First-principles data

## tantalum [Im-3m], In_Ta at the 71° mixed 1/2⟨111⟩ dislocation, Burgers vector b = 1/2⟨111⟩, ξ = ⟨111⟩, glide on (110), linear defect density of 1 per 8.5 Å
PBEsol results
nearest-neighbor distance of In in the bulk: 2.89 Å
Löwdin charge of In in the bulk: -0.74 e

## added In atom in a-LaAlO$_3$, charge +3 e, most stable site in each amorphous cell, cell-averaged
r2SCAN results
remark: this method missed its lab check; a learned potential made the glass
separation of the indium atom from its closest neighbor: 2.06 Å